Computed values

crystal & system & functional & remark & lower limit of log10 of the uptake rate on TiN(100) over that on Si3N4 (150 °C) & lower limit of log10 of the uptake rate on TiN(100) over that on Si3N4 (250 °C) & lower limit of log10 of the uptake rate on TiN(100) over that on Si3N4 (350 °C) & upper limit of log10 of the uptake rate on TiN(100) over that on Si3N4 (150 °C) & upper limit of log10 of the uptake rate on TiN(100) over that on Si3N4 (250 °C) & upper limit of log10 of the uptake rate on TiN(100) over that on Si3N4 (350 °C) \\
\hline
pristine TiN(100) compared to amorphous Si$_{3}$N$_{4}$ bearing NH$_{2}$ (4.3 nm⁻²) and NH (4.3 nm⁻²) & initial uptake of bis(ethylcyclopentadienyl)ruthenium after the inhibitor chlorotrimethylsilane (100 Pa; a layer with a one-molecule gap in each cell wherever it stays), precursor partial pressure 10 Pa & transition-state theory on rev-vdW-DF2//r2SCAN+rVV10 (no better than guessing on published processes) & this method missed its lab check on sticking probabilities; first steps on ideal surfaces, not a film's selectivity; one patch of a glass that a learned potential made; the limits are for a further step that takes 1 s or no time; the slab has a lower form; this approach missed its lab check on selectivity & 14.8 & 12.1 & 10.2 & 18.7 & 15.2 & 12.9 \\